Calculated properties

clean, 2×1-reconstructed (001) face of silicon, band of the P-H stretch of PH2 bonded to Si (2 modes per cell) at the reacting site after the step PH3(g) → PH2* + H* (at the two atoms of one dimer (bare Si and bare Ge)), 2.4 nm² per periodic cell / GGA-PBEsol (remark: not checked against measurements; the product may have lower forms) / infrared intensity (per cell, field normal to the surface) 3.3 km/mol
amorphous SiO$_{2}$ surface with 4.1 OH groups per nm², band of the O-H stretch of hydrogen-bonded OH bonded to Si (the highest in wavenumber of 3 such; one mode per cell) at the reacting site before the step O-H* + O-SiMe2(NMe2)* → (O)2SiMe2* + HNMe2 (earlier: SiMe2(NMe2)2 binds at O-H and loses NMe2 as HNMe2), 1.5 nm² per periodic cell / GGA-PBEsol (remark: not checked against measurements; one small patch, and a learned potential made the glass) / infrared intensity (per cell, field normal to the surface) 38 km/mol